DFT results

HfF4 adsorbed at the a-SiO2 surface with an F density of 4.1 per nm², undissociated, 0.69 molecules/nm²
functional: rev-vdW-DF2//r²SCAN+rVV10
remark: not checked against measurements; one small patch, and a learned potential made the glass; the surface is metastable, as it has a lower form
adsorption energy (negative if bound): -0.36 eV

SiH3(NiPr2) adsorbed on AlN(0001), with NH2 on three in four of the top Al atoms and NH3 on the rest, coverage 1.00 per nm², intact
functional: rev-vdW-DF2//r²SCAN+rVV10
remark: not checked against measurements; the slab has an unscreened polarization field
adsorption energy (negative if bound): -0.47 eV

RuCp2 adsorbed on Ru(10-15) precovered with 1.8 (Cp) per nm², supercell area of 1.69 nm²
functional: RPBE//rev-vdW-DF2
remark: the same calculation in rev-vdW-DF2 missed its lab check on clean surfaces
adsorption energy E_ads (negative = bound): 0.76 eV

tBuNH2 adsorbed on amorphous HfO2 with 6.7 OH per nm², coverage 0.84 per nm², intact
functional: r²SCAN+rVV10
remark: not checked against measurements; one small patch, and a learned potential made the glass
adsorption energy (negative if bound): -1.38 eV

CH3CH2CH3/W(110) adsorption system
functional: r²SCAN+rVV10//rev-vdW-DF2
remark: the same calculation in rev-vdW-DF2 missed its lab check
adsorption energy E_ads (negative = bound): -0.47 eV
formation energy relative to CH4(g) and H2(g): 1.04 eV

SnCl4 on a Si(100)-(2×1) slab whose dimers each hold one OH and one H, with all OH on the same side of the row, undissociated, 0.85 molecules/nm²
functional: r²SCAN+rVV10
remark: not checked against measurements; at best metastable, as a reacted form is lower in r2SCAN+rVV10
adsorption energy (negative if bound): -0.83 eV

CO adsorbed on the (0001) face of β-Si3N4 carrying 6.0 × 10¹⁴ cm⁻² NH2 and 6.0 × 10¹⁴ cm⁻² NH, undissociated, 0.67 molecules/nm²
functional: HSE06-D3//r²SCAN+rVV10
remark: not checked against measurements; at best metastable, as a reacted form is lower in r2SCAN+rVV10
adsorption energy (negative if bound): -0.18 eV

SiCl2/Ir(111), clean surface, undissociated, 0.98 molecules/nm²
functional: r²SCAN+rVV10
remark: this method missed its lab check; a lower site may have been missed; at best metastable, as a reacted form is lower in r2SCAN+rVV10
adsorption energy (negative if bound): -3.99 eV

W(CO)6/α-Al2O3(0001) (clean surface), undissociated, 0.73 molecules/nm²
functional: r²SCAN+rVV10
remark: not checked against measurements
adsorption energy (negative if bound): -1.32 eV

SiH3CH3 adsorbed on the Si-terminated C54 TiSi2(111) surface
functional: RPBE//rev-vdW-DF2
remark: the same calculation in rev-vdW-DF2 missed its lab check
adsorption energy E_ads (negative = bound): 0.19 eV
energy of formation from CH4(g), SiH4(g) and H2(g): 0.51 eV

HF adsorbate on 4H-SiC(0001) with a complete Si–OH termination layer, undissociated, 1.02 molecules/nm²
functional: RPBE-D3//r²SCAN+rVV10
remark: not checked against measurements; an idealized termination
adsorption energy (negative if bound): -0.36 eV

AlCl3 adsorbed on hydroxylated anatase TiO2(001), with 4.7 terminal OH per nm², coverage 0.78 per nm², intact
functional: r²SCAN+rVV10
remark: not checked against measurements; the real surface's reconstruction is left out; counts from the monomer, though the vapour can be largely dimers
adsorption energy (negative if bound): -2.22 eV

AlEt3 adsorbed on bare NiAl(110), undissociated, 1.08 molecules/nm²
functional: rev-vdW-DF2
remark: the same calculation in r2SCAN+rVV10 missed its lab check; counts from the monomer, though the vapour can be largely dimers
adsorption energy (negative if bound): -1.19 eV

Al(CH3)3 adsorbed on Al-terminated Al3Ta(110)
functional: optB88-vdW//rev-vdW-DF2
remark: the same calculation in rev-vdW-DF2 missed its lab check; some starts fell apart, so it may be short-lived
adsorption energy E_ads (negative = bound): -1.12 eV
formation energy (reference species: Al(s), CH4(g), H2(g)): 0.70 eV

SiH4 on free-standing graphene, undissociated, 0.77 molecules/nm²
functional: RPA@PBEsol//r²SCAN+rVV10
remark: not checked against measurements
adsorption energy (negative if bound): -0.19 eV

C2H4/Co(0001) adsorption system
functional: rev-vdW-DF2
remark: this method missed its lab check
adsorption energy E_ads (negative = bound): -1.15 eV
formation energy relative to CH4(g) and H2(g): 1.20 eV

O3/Cu(111), clean surface, undissociated, 1.14 molecules/nm²
functional: rev-vdW-DF2
remark: the same calculation in r2SCAN+rVV10 missed its lab check; at best metastable, as a reacted form is lower in r2SCAN+rVV10
adsorption energy (negative if bound): -2.42 eV

SiH3OC(CH3)(CHC(CH3)(O)) adsorbed on Mo(321)
functional: optB88-vdW//rev-vdW-DF2
remark: the same calculation in rev-vdW-DF2 missed its lab check; a lower, chelated state may have been missed; some starts fell apart, so it may be short-lived
adsorption energy E_ads (negative = bound): -4.04 eV
formation energy referenced to gas-phase CH4, H2O, SiH4 and H2: 0.96 eV

NiCl2 on Ni-terminated delta-Ni2Si(100) (axes b < a < c)
functional: optB88-vdW//rev-vdW-DF2
remark: the same calculation in rev-vdW-DF2 missed its lab check
adsorption energy E_ads (negative = bound): -3.79 eV
formation energy (reference species: Ni(s), HCl(g), H2(g)): -2.52 eV

CH3NC(CH3)NCH2 adsorbed on Co/Si-terminated CoSi(100)
functional: r²SCAN+rVV10//rev-vdW-DF2
remark: the same calculation in rev-vdW-DF2 missed its lab check; the slab's lower magnetic state isn't used
adsorption energy E_ads (negative = bound): -3.41 eV
energy of formation from CH4(g), NH3(g) and H2(g): 3.50 eV

SiH2Cl2 on clean Ge(100)-p(2×2) with buckled dimers, undissociated, 0.78 molecules/nm²
functional: rev-vdW-DF2//r²SCAN+rVV10
remark: the same calculation in r2SCAN+rVV10 missed its lab check; at best metastable, as a reacted form is lower in r2SCAN+rVV10
adsorption energy (negative if bound): -0.40 eV

EtOH adsorbed on a free monolayer of h-BN, coverage 0.74 per nm², intact
functional: rev-vdW-DF2//r²SCAN+rVV10
remark: not checked against measurements
adsorption energy (negative if bound): -0.26 eV

adsorbed (CH3)3Ga on a bare InP(110) surface, undissociated, 0.68 molecules/nm²
functional: HSE06-D3//r²SCAN+rVV10
remark: the same calculation in r2SCAN+rVV10 missed its lab check; at best metastable, as a reacted form is lower in r2SCAN+rVV10
adsorption energy (negative if bound): -1.36 eV